DFT results

CuGaSSe (P3m1), uniaxially strained by +1.5% along [0001] by PET-MAD-S 1.6 (machine-learned potential) → average volume per atom 20.8 Å3/atom
Sr2ZrCrO6 (P4/mmm) by PET-OMat-S (machine-learned potential) → average volume per atom 13.2 Å3/atom
Al$_{2}$CTe (R3m), uniaxially strained by -2% along [1$\bar{1}$00] by DFT-PBE → average volume per atom 19.4 Å3/atom
InGa$_{3}$Se$_{2}$S$_{2}$ (P3m1), uniaxially strained by +1.5% along [1$\bar{1}$00] by DFT (LDA) → average volume per atom 23.3 Å3/atom